We ran DFT (r2SCAN) on the 193Ir nuclear gamma resonance (NGR) spectrum of intermetallic ZrIrAl in Pnma, no. 62 and found that its Ir quadrupole splitting is 4.72 mm/s, its main component V_zz of the EFG tensor at Ir is 27.9 ×10²¹ V/m² and its EFG asymmetry (Ir) is 0.78.
When the 197Au nuclear gamma resonance (NGR) spectrum of intermetallic Mg3AuZn2 in P4/mmm, no. 123 is calculated with DFT (r2SCAN), the Au quadrupole splitting is -0.49 mm/s, the main component V_zz of the EFG tensor at Au is -4.65 ×10²¹ V/m² and the EFG asymmetry (Au) is 0.00.
When the 197Au nuclear gamma resonance (NGR) spectrum of intermetallic PdCu6Au in P-6m2, no. 187 is calculated with DFT (r2SCAN), the Au quadrupole splitting is 0.46 mm/s, the main component V_zz of the EFG tensor at Au is 4.37 ×10²¹ V/m² and the EFG asymmetry (Au) is 0.00.
When the 197Au nuclear gamma resonance (NGR) spectrum of SrCaAuSi3 (strontium calcium gold silicide) in Fmmm, no. 69 is calculated with DFT (r2SCAN), the Au quadrupole splitting is 4.06 mm/s, the main component V_zz of the EFG tensor at Au is 38.2 ×10²¹ V/m² and the EFG asymmetry (Au) is 0.12.
When the 197Au nuclear gamma resonance (NGR) spectrum of intermetallic Pd6AuZn5 in Immm, no. 71 is calculated with DFT (r2SCAN), the Au quadrupole splitting is -0.78 mm/s, the main component V_zz of the EFG tensor at Au is -7.30 ×10²¹ V/m² and the EFG asymmetry (Au) is 0.06.
We ran DFT (r2SCAN) on the 193Ir Mössbauer spectrum of Rh7Ir2 in P-31m and found that its Ir quadrupole splitting is 0.23 mm/s, its main component V_zz of the EFG tensor at Ir is 1.51 ×10²¹ V/m² and its EFG asymmetry (Ir) is 0.00.
When the 197Au Mössbauer spectrum of SrAuScS3 in Pnma is calculated with DFT (r2SCAN), the Au quadrupole splitting is 2.47 mm/s, the main component V_zz of the EFG tensor at Au is 23.3 ×10²¹ V/m² and the EFG asymmetry (Au) is 0.10.
We ran DFT (r2SCAN) on the 193Ir Mössbauer spectrum of Fe3RhIr in Cmcm and found that its Ir quadrupole splitting is 0.23 mm/s, its main component V_zz of the EFG tensor at Ir is 1.50 ×10²¹ V/m² and its EFG asymmetry (Ir) is 0.08.
We ran DFT (r2SCAN) on the 193Ir nuclear gamma resonance (NGR) spectrum of intermetallic SrLa2Ir in R-3m, no. 166 and found that its Ir quadrupole splitting is -0.55 mm/s, its main component V_zz of the EFG tensor at Ir is -3.56 ×10²¹ V/m² and its EFG asymmetry (Ir) is 0.00.
When the 193Ir nuclear gamma resonance (NGR) spectrum of intermetallic La3Rh2IrSn3 in P-62m, no. 189 is calculated with DFT (r2SCAN), the Ir quadrupole splitting is -0.20 mm/s, the main component V_zz of the EFG tensor at Ir is -1.30 ×10²¹ V/m² and the EFG asymmetry (Ir) is 0.00.
When the 193Ir nuclear gamma resonance (NGR) spectrum of intermetallic RhIr in C2/m, no. 12 is calculated with DFT (r2SCAN), the Ir quadrupole splitting is 0.30 mm/s, the main component V_zz of the EFG tensor at Ir is 1.85 ×10²¹ V/m² and the EFG asymmetry (Ir) is 0.58.
We ran DFT (r2SCAN) on the 193Ir nuclear gamma resonance (NGR) spectrum of intermetallic Hf3Ir2In3 in P-62m, no. 189 and found that its Ir quadrupole splitting is 3.28 mm/s, its main component V_zz of the EFG tensor at Ir is 21.3 ×10²¹ V/m² and its EFG asymmetry (Ir) is 0.00.
We ran DFT (r2SCAN) on the 197Au nuclear gamma resonance (NGR) spectrum of intermetallic Zr3Rh2AuZn3 in P-62m, no. 189 and found that its Au quadrupole splitting is 2.25 mm/s, its main component V_zz of the EFG tensor at Au is 21.2 ×10²¹ V/m² and its EFG asymmetry (Au) is 0.00.
When the 197Au Mössbauer spectrum of Cu2AuSnSe4 in I-42m is calculated with DFT (r2SCAN), the Au quadrupole splitting is 0.19 mm/s, the main component V_zz of the EFG tensor at Au is 1.82 ×10²¹ V/m² and the EFG asymmetry (Au) is 0.00.
We ran DFT (r2SCAN) on the 197Au nuclear gamma resonance (NGR) spectrum of SrAuZn2Ge (strontium gold zinc germanide) in I4mm, no. 107 and found that its Au quadrupole splitting is -1.37 mm/s, its main component V_zz of the EFG tensor at Au is -12.9 ×10²¹ V/m² and its EFG asymmetry (Au) is 0.00.
When the 193Ir nuclear gamma resonance (NGR) spectrum of La2Co3IrAs4 (lanthanum cobalt iridium arsenide) in P-4m2, no. 115 is calculated with DFT (r2SCAN), the Ir quadrupole splitting is -0.63 mm/s, the main component V_zz of the EFG tensor at Ir is -4.10 ×10²¹ V/m² and the EFG asymmetry (Ir) is 0.00.